At the HSE06 hybrid DFT level, Hf substituting for Zr (11-fold site) in Zr6Bi2As [P31m] (1 in 18) shows a substitution energy of 0.5 eV. According to B3PW91, O replacing F in Li₄HF₃ [No. 221] (site fraction 1/12) (remark: doubtful: the run may have ended in a false, metastable or unconverged electronic or spin state) has a calculated widest gap near the Fermi level of 7.451 eV and a largest spin moment on one atom of 0.447 μB. According to r²SCAN+D3(BJ), As substituting for O (next to 2 Ge and 1 Sn) in SnGeO4 [Cmmm] (1 in 16) (remark: doubtful: it includes the strain energy of another functional's geometry) has a substitution energy of 7.0 eV. At the HSE06 hybrid DFT level, As replacing Si (5-fold site) in SrPdSi₃ [No. 107] (site fraction 1/27) shows a substitution energy of -0.4 eV.